Simulation summary

- gas-phase reaction Hf(MeCp)2(CH3)2 + cyclo[OSiH2OSiH2OSiH2] → Hf(OSiH2OSiH2OSiH2(cyclo[C(CH3)CHCHCHCH]))(MeCp)(CH3)2, second reactant: a molecular model of a siloxane ring of three Si; surface modeled: silica: transition-state theory with Eckart tunneling on r²SCAN-D4//ωB97X-D3(BJ) (remark: not checked against measurements; another of the model's groups binds in the highest saddle, which may lie too low) decadic logarithm of the reaction rate constant in cm³ per molecule per second at 100 °C in the high-pressure limit -42.1, decadic logarithm of the reaction rate constant in cm³ per molecule per second at 200 °C in the high-pressure limit -36.6, decadic logarithm of the reaction rate constant in cm³ per molecule per second at 300 °C in the high-pressure limit -32.9, decadic logarithm of the reaction rate constant in cm³ per molecule per second at 400 °C in the high-pressure limit -30.4
- hydroxylated wurtzite ZnO(0001), with 5.6 bridging OH per nm², B atom (bonded to 3 Cl, and to O of the surface) of intact adsorbed BCl3, coverage 0.92 per nm²: HSE06 ΔSCF on r²SCAN+rVV10 geometries (remark: not checked against measurements; the slab has an unscreened polarization field; at best metastable, as a reacted form is lower; a bond of the surface opens) B 1s CLS relative to B coordinated to 3 Cl in an isolated BCl$_3$ molecule -4.65 eV
- stepped Pt(100) surface with a single Zr adatom at a close-packed step: transition-state theory on PBEsol with r²SCAN+rVV10's prefactor (remark: the same calculation in r2SCAN+rVV10 missed its lab check on barriers; the adatom is metastable, as it's lower once it enters or rearranges the surface; the prefactor is assumed, and may be tenfold off) single-path rate of adatom descent at the step via atomic exchange at 25 °C 1700 s⁻¹, single-path rate of adatom descent at the step via atomic exchange at 100 °C 120000 s⁻¹, single-path rate of adatom descent at the step via atomic exchange at 250 °C 1.6e+07 s⁻¹, single-path rate of adatom descent at the step via atomic exchange at 400 °C 2.4e+08 s⁻¹
- bond cleavage in N$_2$O* yielding NO* and N* on the (111) facet of Rh after preadsorption of 1.9 C5H4Et per nm², supercell area of 1.57 nm²: rev-vdW-DF2 (remark: this method missed its lab check on clean surfaces' barriers) E$_{TS}$ − E$_{IS}$, with the adsorbed reactant as initial state 0.46 eV, reverse activation energy relative to the separately adsorbed products 2.21 eV, TS energy vs. gas-phase reactant -0.38 eV